crystal & system & theory & remark & ²H quadrupolar coupling constant (C_Q) [MHz] & asymmetry η$_Q$ of the quadrupole coupling tensor \\
\hline
InGaZnO$_4$ (amorphous, quench rate = 3 K/ps) & H atom (neighbours In at 1.85 Å (which has 5 O), In at 2.04 Å (5 O); nearest O at 2.44 and 2.69 Å) at an O vacancy holding one H (charge +1; as H on metal; the missing O was bonded to 3 In; nearest metals In at 1.9 Å, In at 2.2 Å, In at 2.3 Å, Ga at 2.9 Å and Ga at 3.5 Å) & LAK on r²SCAN geometries & such values missed their lab check, which had only other elements; a learned potential made the glass & 0.061 & 0.22 \\